{"compound": "hydroxylated m-HfO2(-111) (2.3 terminal OH and 2.3 μ-OH per nm²)", "system": "band of the bend of OH bonded to two Hf (mixed with the antisymmetric Hf-O stretch of O bonded to three Hf; the 3rd highest in wavenumber of 4 such; one mode per cell) at the reacting site after the step O-HfCl3* + H2O → O-HfCl2(OH)* + HCl (earlier: HfCl4 binds at O-H and loses Cl as HCl), 1.3 nm² surface cell", "method": "r2SCAN+rVV10", "remark": "such values missed their lab check in r2SCAN+rVV10; the product may have lower forms", "ν̃_harm [cm^-1]": 674, "harmonic wavenumber after deuteration (H → D) [cm^-1]": 525}
{"compound": "V_O + 2 H near the a-ZrO2/a-SiO2 interface", "system": "1.2 Å into the a-ZrO2 from interface 1", "method": "HISS", "remark": "one site in one model; shallow levels aren't counted; the passivant doesn't stay bonded at the defect; the defect moves or rebonds away from this site; a nearby site is lower; a lower state of another sort isn't counted", "stable defect charge at E_F − E_V = 0, with E_V that of a-ZrO2 [e]": 4, "q(E_F = E_CBM), a-ZrO2 [e]": 0.00}
{"compound": "hydroxylated (1-102) surface of α-Al2O3 with OH coverages of 4.1 nm⁻² (terminal) and 4.1 nm⁻² (bridging)", "system": "F atom (bonded to Al of the surface; accepting 2 H bonds from O) of reacted HF (split into F (on Al) and H (on O)), adsorption density 0.82 nm⁻²", "method": "r2SCAN+rVV10", "remark": "other products may be lower", "bond length between adsorbate F and surface Al [Å]": 1.75, "length of the shortest hydrogen bond accepted from O (H to acceptor) [Å]": 1.79, "Δz above the uppermost heavy atom of the adsorbate-free surface [Å]": 0.0}
{"compound": "ordered ZnSe0.25S0.75", "space_group": "P-43m", "system": "W replacing Zn, ordered phase of the alloy", "method": "HSE06 hybrid DFT", "remark": "spin-orbit coupling matters here, and is left out; less sure for a partly filled d or f shell; the host's gap may be too narrow", "(2+/+) defect level above the top of the valence band [eV]": 1.43, "(2+/+) defect level below the bottom of the conduction band [eV]": 1.60, "(+/0) defect level above the top of the valence band [eV]": 2.06, "(+/0) defect level below the bottom of the conduction band [eV]": 0.97}
{"compound": "copper", "space_group": "Fm-3m", "system": "Ag-P pair (Ag on Cu's site and P on Cu's site), 108-site cell, d_pair = 3.61 Å, site-to-site distance 3.57 Å, 4 host neighbors in common", "method": "PBEsol on rescaled r2SCAN geometries", "remark": "the same calculation in r2SCAN missed its lab check on indium's pairs in Cu and Ag", "binding energy (positive for attraction) [eV]": 0.002}
{"compound": "alpha-quartz SiO2", "space_group": "P3221", "system": "C on Si's site next to Ge on Si's site, net spin 1 μB at charge +1 and 0 μB at charge 0", "method": "HSE06 hybrid DFT", "remark": "other motions may carry the capture; one vibration describes it poorly; from an extrapolated curve; such barriers missed their lab check, and real ones can be far lower", "Marcus activation energy for electron capture by the defect in charge state +1 [eV]": 2.01}
{"compound": "non-crystalline In-Zn oxide of metal composition In:Zn = 5:1", "system": "O atom (bonded to 4 In; 2.61 Å from the defect) at an O vacancy (charge +2; the missing O was bonded to 4 In; nearest metals In at 2.1 Å, In at 2.4 Å, In at 2.6 Å, In at 3.1 Å and In at 3.1 Å)", "method": "LAK on r2SCAN geometries", "remark": "such values missed their lab check; a learned potential made the glass", "electric quadrupole coupling constant C_Q of the O-17 nucleus [MHz]": -1.06}
{"compound": "palladium", "space_group": "Fm-3m", "system": "Nb on Pd's site at the 1/2⟨110⟩ edge dislocation, b = 1/2⟨110⟩, line direction ⟨112⟩, slip plane (111), defect spacing of 9.5 Å along the line", "method": "DFT (PBEsol)", "shortest bond length of Nb at the dislocation core [Å]": 2.65, "q_Löwdin(Nb) at the dislocation core [e]": 0.36, "distance from the dislocation core center to the most stable site [Å]": 3.9, "excess Voronoi volume of the lowest-energy site, evaluated in the undecorated dislocation core [%]": 3.8}
{"compound": "gas-phase reaction of SiH2(CH3)(N(CH3)2) and SiH4 yielding SiH3N(CH3)2 and SiH3CH3", "method": "ωB97M-V//ωB97X-D3(BJ)", "remark": "not checked against measurements", "enthalpy change of the reaction at 298 K [kJ mol⁻¹]": 6.6, "molar Gibbs energy change on reaction at 100 °C and a pressure of 1 bar [kJ mol⁻¹]": -0.2, "molar Gibbs energy change on reaction at 200 °C and a pressure of 1 bar [kJ mol⁻¹]": -2.4, "molar Gibbs energy change on reaction at 300 °C and a pressure of 1 bar [kJ mol⁻¹]": -4.6, "molar Gibbs energy change on reaction at 400 °C and a pressure of 1 bar [kJ mol⁻¹]": -7.0}
{"compound": "titanium carbide", "space_group": "Fm-3m", "system": "dissolved Ir, rich limits from the elemental reference phases or the onset of spontaneous vacancy formation, neglecting secondary compound phases", "method": "r2SCAN meta-GGA", "remark": "this method missed its lab check", "equilibrium E_a for Ti-vacancy-assisted diffusion from the ground-state site, Ti-rich [eV]": 10.93, "activation energy for C-vacancy-mediated diffusion at equilibrium under Ti-rich conditions, referenced to the most stable site [eV]": 4.58, "activation energy for Ti-vacancy-mediated diffusion at equilibrium under C-rich conditions, referenced to the most stable site [eV]": 10.13, "equilibrium E_a for C-vacancy-assisted diffusion from the ground-state site, C-rich [eV]": 6.98}
{"compound": "transition state for gas-phase oxidative addition of CH4 to IrCl(CO)3 to give IrH(CH3)Cl(CO)3", "system": "on the singlet potential energy surface", "method": "ωB97X-D3(BJ)", "d(C–H) of the breaking bond [Å]": 1.48, "order of the breaking carbon-hydrogen bond from Mayer analysis": 0.45, "length of the forming Ir–C bond [Å]": 2.27, "Mayer bond order of the forming Ir-C bond": 0.50, "length of the forming Ir–H bond [Å]": 1.64, "Mayer bond order of the forming Ir-H bond": 0.51}
{"compound": "bare (010) β-Ga2O3", "system": "surface Ga atom (bonded to 5 O; 1.7 Å below the adsorbate-free surface's top heavy atom) beside reacted AlMe3 (split into C2H6Al (on Ga and O) and CH3 (on Ga)), adsorption density 0.73 nm⁻²", "method": "PBEsol ΔSCF on r2SCAN+rVV10 geometries", "remark": "its lab check passed, but had no case like this; the surface is metastable, as it has a lower form; its calibration, in a metal, may not carry over; other products may be lower", "Ga 2p3/2 core-level binding energy (CLBE, from the surface's pre-adsorption vacuum level, aligned to one measured peak) [eV]": 1123.31}
{"compound": "non-crystalline Ga-Zn oxide of metal composition Ga:Zn = 1:5", "system": "Zn atom (bonded to 4 O at 1.90 to 2.00 Å), sample 7, generated by quenching, no defect introduced", "method": "r2SCAN meta-GGA", "remark": "such values missed their lab check; a learned potential made the glass", "nuclear quadrupole coupling constant C_Q of ⁶⁷Zn [MHz]": -11.5, "quadrupole asymmetry parameter η": 0.86}
{"compound": "non-crystalline In-Zn oxide of metal composition In:Zn = 2:1", "system": "O atom (of a hydroxyl; neighbours Zn at 1.99 Å (which has 4 O), In at 2.15 Å (5 O), Zn at 2.32 Å (5 O); H at 0.987 Å; 0.99 Å from the defect) at interstitial H (charge +1; as a hydroxyl; nearest metals Zn at 2.3 Å, Zn at 2.4 Å, In at 2.7 Å, Zn at 2.9 Å and In at 2.9 Å), 1 eV line broadening, absolute energy scale set by the measured peak of ZnO", "method": "r2SCAN with half a core hole", "remark": "not checked against measurements; a learned potential made the glass", "σ_peak (O K-edge absorption, 1st of 2 peaks) [Mb]": 1.16, "X-ray absorption cross-section σ at the 2nd of 2 O K-edge peaks [Mb]": 1.26}
{"compound": "single Re atom on freestanding 1H-MoSe2 monolayer with one Se vacancy in the top Se layer", "method": "rev-vdW-DF2 on r2SCAN+rVV10 geometries", "remark": "not checked against measurements; the top is a crossing of two electronic states; from below, a trap on the path costs more to leave; assumes that the spin changes freely", "through-sheet diffusion barrier from above, starting at the landing site [eV]": 3.59}
{"compound": "hafnium", "space_group": "P63/mmc", "system": "shear plane (0001), shear direction [1-100], remaining stresses zero", "method": "r2SCAN meta-GGA", "stored elastic energy under 15.4% shear deformation [meV/atom]": 86.9, "stored elastic energy under 17.5% shear deformation [meV/atom]": 105.9, "stored elastic energy under 21% shear deformation [meV/atom]": 116.6}
{"compound": "elementary step NH3(ads) + F(ads) → NH2(ads) + HF(ads) on C54-TiSi2(131) (Si/Ti termination, axes a < b < c)", "method": "rev-vdW-DF2", "remark": "this method missed its lab check", "activation energy E_a (reference: reactants adsorbed separately) [eV]": 1.87}
{"compound": "gas-phase reaction SiH2I2 + CH3CH2OH → SiHI2OCH2CH3 + H2", "method": "r2SCAN-D4//ωB97X-D3(BJ)", "remark": "the same calculation in ωB97M-V missed its lab check on activation energies", "ΔH‡(298 K) relative to separated reactants on the singlet surface [kJ mol⁻¹]": 94.7}
{"compound": "cleavage of the Ta–O bond by NH3 in water for the TaO(OH)2-OTaO(OH)2 cluster model of Ta2O5", "system": "1 M etchant, 3 extra explicit solvent waters, competing path to the lowest found, bond from metal to incoming group forms first", "method": "r2SCAN-D4/SMD//B3LYP-D4", "remark": "this method missed its lab check; the metal has fewer neighbors than in many solids, so may react far more easily than its film; the metal may hold too few waters; ωB97M-V's barriers on metals are below measured ones; forms with a further bridge, which can be much lower, were left out", "Gibbs free energy barrier at 25 °C (largest rise from the reactants or any preceding minimum) [kJ mol⁻¹]": 72.3}
{"compound": "an extra Ga atom in amorphous Mo2C", "system": "relaxed from the largest voids, mean over sites", "method": "r2SCAN meta-GGA", "remark": "a learned potential made the glass", "q_Bader(Ga) at the energy minimum [e]": -0.01, "V_Bader(Ga) at the energy minimum [Å3]": 12.8, "magnetic moment of Ga at its equilibrium site [Bohr magnetons]": 0, "relaxed NN distance around Ga [Å]": 2.25}
{"compound": "RP Ba5Sn4O13", "system": "I4/mmm, zero stress, ideal RP cell axes, a ≤ b", "method": "PBEsol on r2SCAN+rVV10 geometries", "remark": "this method missed its lab check", "optical relative permittivity parallel to a": 4.73, "optical dielectric constant along the b axis": 4.73, "ε^∞_cc": 4.75}
{"compound": "non-crystalline Ga-Zn oxide of metal composition Ga:Zn = 5:1", "system": "O atom (bonded to 3 Ga at 1.83 to 1.92 Å) (the 3rd highest in coupling of 3 such), sample 6, generated by quenching, no defect introduced", "method": "HSE06 on r2SCAN geometries", "remark": "such values missed their lab check; a learned potential made the glass", "electric quadrupole coupling constant C_Q of the O-17 nucleus [MHz]": 4.56}
{"compound": "amorphous GeSe2", "system": "reaction Ge-Se + H2 → Ge-H + H-Se of one molecule with one Ge-Se bond, at one 2.38 Å bond picked as typical, with the attacked Ge bonded to 4 Se, and the leaving Se to 2 Ge at an angle of 80° to the bond, in the product", "method": "r2SCAN+rVV10", "remark": "a learned potential made the glass", "q_Bader(attacked Ge) [e]": 1.10, "AIM charge on the departing selenium atom [e]": -0.19, "Bader charge q of the attacking H from the incoming molecule [e]": -0.27, "Bader charge on the transferred H atom [e]": -0.02}
{"compound": "diamond(111) with each outermost C atom bearing one H", "system": "ordered monolayer of the alkyne C20H38 (C-H* + R-C≡CH → C-CH=CHR*, R = octadecyl), 5.21 molecules/nm², 2 per cell", "method": "optB88-vdW on rev-vdW-DF2 geometries", "remark": "not checked against measurements", "energy of reaction per attached molecule starting from the unfunctionalised substrate and the gas (negative if downhill) [eV]": -3.33}